DFT results

When an O vacancy holding two H (charge +1; as one H on metal and a hydroxyl; the missing O was bonded to 1 In and 2 Ga; nearest metals Ga at 2.0 Å, Ga at 2.2 Å, In at 2.3 Å, Zn at 2.9 Å and Zn at 3.0 Å) in amorphous InGaZnO4 (a-InGaZnO4) is calculated with HSE06 (remark: not checked against measurements; a learned potential made the glass; it may ionize in a larger cell), the energy relative to the mean of the two neighbouring charge states (positive if this form is never stable) is 0.50 eV. We ran r²SCAN+rVV10 on wurtzite AlN with 8.33% Zn and 8.33% Zr on the cation sublattice ((0001) film at +2% biaxial strain, one quasi-random Al40Zn4Zr4N48 cell, single domain) (remark: not checked against measurements) and found that its piezoelectric constant e33 is 2.23 C/m², its piezoelectric constant e31 is -0.53 C/m², its piezoelectric constant e15 is -0.19 C/m² and its piezoelectric constant e31,f of a clamped film is -1.46 C/m².